Formula & System & Functional & Remark & ¹⁷⁷Hf isotropic hyperfine parameter a$_{iso}$ [MHz] & ¹⁷⁷Hf dipolar HFC A$_{dip}$ (A∥ = A$_{iso}$ + 2A_dip) [MHz] \\
\hline
m-HfO$_2$ & Ba substituting for Hf paired with W substituting for Hf, charge -1, spin 1/2, about C1 symmetry, nucleus: Hf with 7 O at 2.06 to 2.23 Å, 3.85 Å from the atom with the most spin & DD-PBE0 on HSE06 geometries & hardly checked against measurements for such a metal; the isotropic part lacks core polarization & 17.8 & 1.09 \\